1. ordered Sn0.25Ge0.75 (Pmm2): r2SCAN+SOC density of states N(E) averaged over approximately EF ± 0.2 eV 0.032 states/eV per atom
2. Co3Cu5(11-20) surface (R-3m), film thickness 6.2 Å: r2SCAN net magnetization 0.7 μB/atom